| Compound | Space group | Theory | Hill shear modulus [GPa] | Young's modulus (Voigt–Reuss–Hill average) [GPa] | ν_VRH | Polycrystalline P-wave velocity [km s⁻¹] | Polycrystalline shear wave velocity [km s⁻¹] | θD from the mean sound velocity [K] |
|---|---|---|---|---|---|---|---|---|
| TaV2HfC4 | Pmm2, orthorhombic | PET-OMAD-S (machine-learned potential) | 164.7 | 410.8 | 0.247 | 6.878 | 3.984 | 607.2 |